[optB88-vdW] Ti2AuScO6 (I-42m): CBM effective mass = 0.53 m₀